Computed values

Calculations on Cu2Ga2Te3S (C2, No. 5) with r²SCAN yield a n for E ∥ (θ = 20° from z, φ = 0° from x) of 3.244, a refractive index nb (E ∥ b) of 3.251 and a n for E ∥ (θ = 70° from z, φ = 180° from x) of 3.308.
Calculations on TeSe3O (P1) with r²SCAN yield a n for E ∥ (θ = 77° from z, φ = 15° from x) of 2.595, a n for E ∥ (θ = 87° from z, φ = −76° from x) of 2.990 and a n for E ∥ (θ = 13° from z, φ = −179° from x) of 3.234.